First-principles data

When a Ga atom (bonded to 5 O at 1.84 to 2.26 Å) in low-density non-crystalline InGaZnO4 (mass density 5.53 g/cm³) (undefected host, quenched structure no. 8) is calculated with r2SCAN meta-GGA (remark: such values missed their lab check; a learned potential made the glass), the ⁷¹Ga QCC (C_Q) is -14.4 MHz and the electric-field-gradient (EFG) asymmetry η is 0.76.

We ran DD-PBE0 on HSE06 geometries on Mg on Al's site next to interstitial H in alpha-Al2O3 (R-3c) (charge -1, spin 1/2, about C3 symmetry, nucleus: Al with 6 O at 1.83 to 2.02 Å, 3.65 Å from the atom with the most spin, mean of 3 alike) (remark: this charge is never the stable one) and found that its quadrupole coupling constant C_Q(²⁷Al) is 2.25 MHz and its Voronoi spin population of the atom is 0.001 electrons.

When the reaction B-N + H2 → B-H + H-N of one molecule with one B-N bond in Si28B24N54C8H10 model of amorphous SiBCN with 8 at.% hydrogen (at one representative 1.46 Å bond, attacked B coordinated to 2 N and 1 C, leaving N coordinated to 2 B and 1 Si at 113° and 137° to that bond) is calculated with r2SCAN+rVV10 (remark: this method missed its lab check on reaction energies; the glass is a bond-switching model; this glass's gap and easiest reactions may be those of defects), the Δ_rE relative to the infinitely separated molecule and glass, negative if exoergic is -0.30 eV.

When fcc Rh(100) roughened by a half-monolayer strip of its own atoms between two straight steps (terrace width of about 13.4 Å, 72 Å² surface unit cell) is calculated with PBEsol + Boltzmann transport (remark: the same calculation in r2SCAN missed its lab check), the complement of the specularity parameter, 1 - p (0 for specular scattering) is 0.609, the surface-scattering contribution to the resistivity–thickness product per surface, thick-film limit, averaged over current directions is 4.08 μΩ cm nm, the thick-film resistivity increase times thickness per surface for current along [011], parallel to the steps is 3.39 μΩ cm nm and the Δρ·d per surface (thick-film limit, current along [01-1], across the steps) is 4.78 μΩ cm nm.

When Ga-substituted wurtzite Al0.67Sc0.33N (16.7% cation-site substitution) ((0001) thin film under -2% biaxial strain, one quasirandom Al24Sc16Ga8N48 supercell) is calculated with r2SCAN meta-GGA (remark: not checked against measurements), the √(C_33^D/ρ) is 8.72 km/s.

When an isolated slab with 3 metal-atom layers built from bulk non-polar Pbcn HfO2 in the (011) orientation (pristine surface, indexed using lattice parameters 4.9, 5.7 and 5.2 Å) is calculated with HSE06 on r2SCAN+rVV10 geometries (remark: not checked against measurements; the film left that phase as it relaxed, and what it became depends on the search), the surface excess energy per unit area relative to the parent crystal, averaged over both sides is 1.463 J/m2, the ΔE vs. bulk monoclinic (P21/c) is 1217.6 meV per cation and the size of the vacuum-level shift from one face to the other is 0.00 eV.

When Hf0.5Zr0.5O2 in the tetragonal P42/nmc phase (epitaxially strained to the (001) plane of the polar phase at -1% biaxial strain, in its own lowest-energy orientation, single Hf16Zr16O64 SQS) is calculated with r2SCAN+rVV10 (remark: this method missed its lab check), the energy difference from the polar Pca2_1 film, E − E_film(Pca2_1) is 54.1 meV per formula unit.

We ran LAK on r2SCAN geometries on a Ga atom (bonded to 4 O; 3.34 Å from the defect) at an O vacancy holding two H (charge +2; as one H on metal and a hydroxyl; the missing O was bonded to 3 Ga; nearest metals Ga at 1.8 Å, Ga at 1.9 Å, Ga at 2.4 Å, Ga at 3.1 Å and Ga at 3.5 Å) in a-Ga2O3 (remark: such values missed their lab check; a learned potential made the glass) and found that its ⁷¹Ga QCC (C_Q) is -18.0 MHz.

When the reaction of [Cu(H2O)6]²⁺ with C4H4O6²⁻ in water to give [Cu(C4H4O6)(H2O)3] and 3 H2O (ligand, in any protonation state: L-tartrate) is calculated with ωB97M-V/SMD//B3LYP-D4 with no outer waters (remark: this method missed its lab check; the method's mean absolute error on like measurements is 8.1 log units), the log stability constant (log₁₀ K) at 25 °C is 13.5 and the standard reaction free energy ΔG° at 25 °C is -77.2 kJ/mol.

When the (10-10) 180° domain wall in wurtzite MgS (zigzag IDB*) is calculated with r2SCAN+rVV10, the average length of the bonds formed by Mg within a ferroelectric domain is 2.445 Å, the l_av(Mg), domain wall is 2.442 Å and the mean bond length about Mg atoms at the energy maximum along the wall-migration path is 2.429 Å.

When a Ga atom (neighbours O at 1.79, 1.84 and 1.91 Å; nearest metal Ga at 2.85 Å; 1.88 Å from the defect) with the most spin in its sphere at an O vacancy (charge +1; the missing O was bonded to 2 Ga; nearest metals Ga at 1.7 Å, Ga at 1.9 Å, Ga at 2.6 Å, In at 3.3 Å and In at 3.6 Å) in amorphous In-Ga mixed oxide with a molar In-to-Ga ratio of 1:2 is calculated with r2SCAN meta-GGA (remark: not checked against measurements; a learned potential made the glass; this method's Ga and In couplings were 30 to 70% too small in two measured radicals; the isotropic part lacks core polarization; this form is never the stable one in HSE06), the isotropic ⁶⁹Ga hyperfine interaction A_iso is 1144 MHz, the ⁶⁹Ga principal hyperfine coupling (smallest in magnitude) is 1080 MHz, the principal value of A(⁶⁹Ga) with the second-largest magnitude is 1084 MHz and the principal ⁶⁹Ga hyperfine coupling constant of largest magnitude is 1268 MHz.

We ran optB88-vdW//rev-vdW-DF2 on CH3CHCHC on the mixed aluminum/nickel-terminated NiAl (110) surface (remark: the same calculation in rev-vdW-DF2 missed its lab check) and found that its formation energy (reference species: CH4(g), H2(g)) is 4.34 eV.

When Ni migration by the interstitial mechanism in TaN (P-6m2) is calculated with r2SCAN meta-GGA, the Bader charge on Ni at the saddle point is -0.16 e, the transition-state nickel magnetic moment is 0.0 μB, the relaxation volume ΔV_rel at the transition state is 17.4 Å3, the shortest Ni-N interatomic distance at the saddle point is 1.62 Å and the shortest Ni-Ta interatomic distance at the saddle point is 2.09 Å.

We ran r2SCAN meta-GGA on cleavage along a (111) plane doped with Al at Cu sites in Cu (Fm-3m, cubic) (aluminum sheet concentration 4.52/nm², equivalent to 1 in every 4 primitive planar cells, neutral supercell, split at an interlayer distance of 2.06 Å) and found that its unrelaxed W_sep at large separation is 2.988 J/m2.

We ran DFT-LDA on yttrium-doped GaN, hexagonal BN-like polymorph with planarity enforced, 33.3% cation-site doping (epitaxially strained to the (0001) plane of the wurtzite phase at -3% biaxial strain, single Ga32Y16N48 SQS) (remark: not checked against measurements) and found that its film energy relative to the wurtzite-type film is 419.7 meV per formula unit.

When tetragonal CaSi2 (r2SCAN lattice parameters and atomic positions) is calculated with r2SCAN + Boltzmann transport with a constant mean free path (remark: this method missed its lab check; the bands' parts of the mean Hall coefficient nearly cancel, so unequal scattering could change even its sign), the apparent carrier concentration from the magnitude of the mean Hall coefficient at 295 K is 5.02 ×10²² cm⁻³ and the Hall mobility at 295 K divided by the mean free path in nm is 0.578 cm²/Vs.

We ran DFT (PBEsol) on S at the coincidence interface of Ir(111) with Ti(0001) (one solute atom per 1.02 nm², matched at 16:13 surface cells, rotated by 13.9°, Ti strained by 2.7% and 2.7%) (remark: not checked against measurements; an idealized interface, with no sites tried inside the Ti; the interface's composition is only metastable; a lower structure may exist; a lower, rearranged form isn't counted) and found that its solute segregation energy to the lowest-energy site from a substitutional site in bulk Ir (negative if bound) is -1.57 eV.

When the (311) face of NiSi2 (Fm-3m, cubic) (outer planes as cut: Ni/Si/Si/Ni at depths of 0.0/0.4/1.2/1.6 Å) is calculated with RPBE//rev-vdW-DF2 (remark: not checked against measurements), the work function Φ is 4.3 eV. Experimentally, NiSi2 (Fm-3m) has a work function of 5.03 eV.

When neutral aqueous hydrolysis of NbO(OH)2–ONbO(OH)2 (a cluster mimicking Nb2O5) at the Nb–O bond (hydrolysis in pure water, 3 additional explicit water molecules) is calculated with PBE0-D3(BJ)/SMD//B3LYP-D4 (remark: this method missed its lab check; includes the metal's uptake of water; the metal may hold too few waters; forms with a further bridge, which can be much lower, were left out), the ΔG of the reactant complex vs. separated reactants (25 °C) is -8.4 kJ/mol, the ΔG_TS relative to the free reactants for Nb–O bond scission at 25 °C is 32.7 kJ/mol and the G_rel of the product complex (25 °C, reference: infinitely separated reactants) is 16.5 kJ/mol.

When an isolated Nb⁰–Sn⁰ atom pair (lowest potential curve found, separated-atom asymptote set to zero) is calculated with scalar-relativistic r2SCAN (remark: not checked against measurements), the V(r = 0.8 Å) is 593.6 eV, the V(r = 0.9 Å) is 365.9 eV, the V(r = 1 Å) is 235.7 eV, the V(r = 1.1 Å) is 156.2 eV, the V(r = 1.2 Å) is 104.9 eV and the V(r = 1.3 Å) is 70.54 eV.

When the Cu_Ga defect in wurtzite GaN (charge -1, spin 1/2, about Cs symmetry, nucleus: Ga with 4 N at 1.90 to 1.96 Å, 3.17 Å from the atom with the most spin, mean of 2 alike) is calculated with HSE06 hybrid DFT (remark: the isotropic part lacks core polarization), the smallest-magnitude principal value of the ⁶⁹Ga hyperfine tensor is -4.90 MHz, the middle principal value of A(⁶⁹Ga) by magnitude is -6.23 MHz and the ⁶⁹Ga principal hyperfine coupling constant (largest in magnitude) is -6.78 MHz.

When the gas-phase dissociative electron attachment e⁻ + GeCl4(py) → GeCl4⁻ + pyridine (py: pyridine) is calculated with r2SCAN-D4//ωB97X-D3(BJ) (remark: not checked against measurements), the thermochemical threshold E_th(0 K) is -1.89 eV.

When a B atom (in BCl2; bonded to 2 Cl, and to O of the surface) of reacted BCl3 (split into BCl2 (on Mo and O) and Cl (on Mo)) on Mo(110) slab with a p(2×1) array of O adatoms in threefold-coordinated hollows (½ monolayer) (adsorbed at a surface density of 0.89 × 10¹⁴ per cm²) is calculated with r2SCAN+rVV10 (remark: other products may be lower), the shortest B–Cl bond length is 1.73 Å, the longest B-Cl bond distance is 1.83 Å, the r(B_ads–O_surf) is 1.32 Å and the Δz above the uppermost heavy atom of the adsorbate-free surface is 1.6 Å.

We ran r2SCAN+rVV10 on the reaction Si-H + NH3 → Si-NH2 + H2 of one molecule with one Si-H bond in hydrogenated amorphous silicon carbonitride (SiCN:H) with 39% H (modelled as Si36N22C28H54) (at one 1.47 Å bond picked as typical, with the attacked Si bonded to 1 H and 3 N, and the leaving H to 1 Si) (remark: barely checked against measurements; the glass is a bond-switching model; probably about 0.2 eV too low, to judge by coupled cluster on molecules) and found that its energy of the transition state with respect to the separated reactants (free molecule and glass) is 1.72 eV and its E_act with respect to the molecule's most favorable state next to the bond is 2.18 eV.

When the reaction YH2(OH)(g) + e⁻ → YH(OH)(g) + H⁻(g) is calculated with B2GP-PLYP-D3(BJ)//ωB97X-D3(BJ) (remark: not checked against measurements), the thermochemical threshold E_th(0 K) is 2.40 eV.

When an O atom (bonded to 4 In; 3.26 Å from the defect) (the lower in coupling of 2 such) at interstitial H (charge +1; as a hydroxyl; nearest metals In at 2.4 Å, In at 2.6 Å, In at 2.7 Å, In at 2.7 Å and Ga at 2.9 Å) in amorphous In-Ga oxide (In:Ga = 2:1) is calculated with r2SCAN meta-GGA (remark: such values missed their lab check; a learned potential made the glass), the ¹⁷O NMR quadrupolar coupling parameter C_Q is -2.13 MHz and the electric-field-gradient (EFG) asymmetry η is 0.15.

We ran transition-state theory on rev-vdW-DF2//r2SCAN+rVV10 on the reaction MoCl5 → MoCl4* + Cl* at a full inhibitor layer of dichlorodimethylsilane (bound by SiMe2Cl2 → SiC2H6* + 2 Cl*; 2.0 per nm²), less one molecule per cell, on clean tungsten (110) surface (surface cell area 1.48 nm², p = 10 Pa) (remark: not checked against measurements; from a constrained structure, not a true saddle; the inhibitors move aside, over an unknown barrier; with estimated vibrations) and found that its log10[k(400 °C)/s⁻¹] for the adsorbed precursor state reacting is 10.7.

When the bond scission of adsorbed CHOH that gives CH* and OH* on the Si-terminated (10-12) surface of TaSi2 is calculated with RPBE//rev-vdW-DF2 (remark: not checked against measurements; the surface itself rearranges), the ΔE_rxn (species adsorbed separately) is -1.80 eV.

We ran RPBE//rev-vdW-DF2 on CH3CHCHC* → CH2CHCHC* + H* on Ru(10-11) and found that its energy barrier for the surface reaction from the adsorbed initial state is 0.53 eV.

We ran r2SCAN+rVV10 on boron-doped Al0.75Sc0.25N, hexagonal BN-like polymorph with planarity enforced, 8.33% cation-site doping (no applied stress, one SQS realization with cell contents Al32Sc12B4N48) and found that its V/N_cation is 21.08 Å3 and its ratio of the c to the a lattice parameter is 1.297.

We ran PBEsol (partly with r2SCAN force constants) + T-matrix and Boltzmann transport on Y on Zn's site in wurtzite ZnO (P63mc) (charge +1, no free-carrier scattering, 1e20 defects/cm³) (remark: the same calculation in r2SCAN missed its lab check on dopants that give free carriers; the defect's scattering is probably a little low) and found that its mean defect scattering rate of 1.5 THz phonons is 57 ns⁻¹, its mean defect scattering rate of 2 THz phonons is 44 ns⁻¹, its mean defect scattering rate of 3 THz phonons is 37 ns⁻¹ and its mean defect scattering rate of 4 THz phonons is 16 ns⁻¹.

We ran CCSD(T)//ωB97X-D3(BJ) on the reaction RhHCl(g) + e⁻ → RhCl(g) + H⁻(g) (remark: not checked against measurements) and found that its thermochemical threshold E_th(0 K) is 1.88 eV.